Al2Si2O7 [C2/m], lattice fixed to that of Sc2Si2O7 | DD-r2SCANH | computed band gap 7.43 eV